DFT results

1. pyrite-type platinum pernitride, chlorine substitutional on platinum, 1 in 8: r2SCAN meta-GGA cell parameter a 4.900 Å, ⟨d⟩ from the doped site to its 6 NNs 2.307 Å, relative change in volume per atom 4.557 %
2. Cs2Hg3Sn2S8 (space group P-1), Ga-on-Hg substitution (GaHg) (3-fold site), 1/6 substitution: DFT (PBEsol) cell parameter a 6.790 Å, b 7.854 Å, lattice parameter c 9.247 Å, ⟨d⟩ from the doped site to its 3 NNs 2.283 Å, relative change in volume per atom -0.611 %
3. Mg2HgZn3S6 (space group Cm): HSE06 hybrid DFT cell parameter a 14.62 Å, b 3.944 Å, lattice parameter c 9.410 Å
4. HfZrPt2 (space group P4mm): r2SCAN meta-GGA cell parameter a 3.570 Å, lattice parameter c 6.005 Å, calculated density 14.32 g/cm3, mean NN distance 2.730 Å, mean interatomic distance between platinum and its 14 nearest neighbouring atoms 3.120 Å
5. AlB2-type scandium diboride, Pb-on-Sc substitution (PbSc), 12.5% Pb doping: r2SCAN meta-GGA cell parameter a 3.137 Å, lattice parameter c 3.651 Å, ⟨d⟩ from the doped site to its 12 NNs 2.677 Å, relative change in volume per atom 3.186 %
6. YNbIr2Sb2 (space group Pmn21): r2SCAN meta-GGA cell parameter a 4.497 Å, b 9.025 Å, lattice parameter c 6.358 Å, calculated density 10.42 g/cm3, mean NN distance 2.638 Å, shortest interatomic distance 2.498 Å
7. Ru9Ir5 (space group P3m1), Co-on-Ru substitution (CoRu) (site 4 of 9), 3.7% Co doping: r2SCAN meta-GGA cell parameter a 2.711 Å, lattice parameter c 30.16 Å, ⟨d⟩ from the doped site to its 12 NNs 2.665 Å, relative change in volume per atom -0.366 %
8. Y4GaTeSe2 (space group P2/m), Al-on-Ga substitution (AlGa), 1/4 substitution: r2SCAN meta-GGA cell parameter a 7.270 Å, b 4.119 Å, lattice parameter c 7.364 Å, ⟨d⟩ from the doped site to its 6 NNs 2.941 Å, relative change in volume per atom 0.267 %
9. titanium (Ti) (space group P6/mmm), substitutional Li (LiTi) (14-fold site), 2.78% Li doping: r2SCAN meta-GGA cell parameter a 4.551 Å, lattice parameter c 2.830 Å, ⟨d⟩ from the doped site to its 14 NNs 2.972 Å, relative change in volume per atom -0.538 %
10. dihafnium silicide (Hf2Si) (space group I4/mcm), Cu-on-Hf substitution (CuHf), 1/16 substitution: r2SCAN meta-GGA cell parameter a 6.514 Å, lattice parameter c 5.173 Å, ⟨d⟩ from the doped site to its 15 NNs 3.149 Å, relative change in volume per atom -1.291 %
11. Ag2Cu3 (space group P4_2/m): DFT (PBEsol) cell parameter a 5.944 Å, lattice parameter c 3.827 Å
12. Sc5Al3N8 (space group P2/m), O substituting for N (site 2 of 4), 1 in 16: r2SCAN meta-GGA cell parameter a 6.109 Å, b 3.058 Å, lattice parameter c 8.760 Å, ⟨d⟩ from the doped site to its 6 NNs 2.232 Å, relative change in volume per atom -0.239 %